| crystal | space group | functional | remark | result |
|---|---|---|---|---|
| MgCdZn2O4 | I-4m2, #119 | TPSS | doubtful: it includes the strain energy of another functional's geometry | formation energy -1.59 eV atom⁻¹ |
| YInMn2O7 | Imma, #74 | HSE06 hybrid DFT | - | formation energy -2.16 eV atom⁻¹ |
| YAgCuSn | F-43m, #216 | DFT (PBEsol) | - | DOS near EF (about ±0.2 eV) 0.318 states/eV per atom; arithmetic mean of the Voigt and Reuss shear moduli 25.57 GPa; E_VRH 70.24 GPa; C11 112.2 GPa; C12 82.85 GPa; C44 37.08 GPa |
| YWO4 | Cmmm, #65 | DFT (PBEsol) | - | atomic volume 12.9 Å³ per atom |